{"formula": "zinc blende Ge0.5Si0.5", "sg": "F-43m, no. 216", "case": "germanium-site erbium, chemical potentials referenced to the elemental phases", "xc": "r2SCAN with HSE06 band edges", "remark": "the guest's 4f shell is frozen; not checked against measurements", "energy of defect formation with the Fermi level at the gap centre [eV]": 2.20, "q minimizing the formation energy E_f(q) at EF = Eg/2 above the VBM [e]": -1}
{"formula": "zinc orthostannate (Zn2SnO4)", "sg": "P4_122, no. 91", "case": "zinc-site antimony, Wyckoff position 4c, 4-fold coordinated by O, mean distance 1.99 Å, elemental reservoirs", "xc": "rev-vdW-DF2 with HSE06 band edges", "remark": "not checked against measurements", "energy of defect formation with the Fermi level at the gap centre [eV]": 0.93, "q minimizing the formation energy E_f(q) at EF = Eg/2 above the VBM [e]": 1}
{"formula": "Pb2ZrTiO6", "sg": "R3m", "case": "interstitial As, with the pure elements as reservoirs", "xc": "r2SCAN with HSE06 band edges", "remark": "a lower state may be missing; not checked against measurements", "energy of defect formation with the Fermi level at the gap centre [eV]": 3.22, "q minimizing the formation energy E_f(q) at EF = Eg/2 above the VBM [e]": 3}
{"formula": "CuAu-I Ga0.5Al0.5As", "case": "aluminum-site antimony, ordered compound, μi set to the pure elements", "xc": "r2SCAN with HSE06 band edges", "remark": "not checked against measurements", "energy of defect formation with the Fermi level at the gap centre [eV]": 2.86, "q minimizing the formation energy E_f(q) at EF = Eg/2 above the VBM [e]": 1}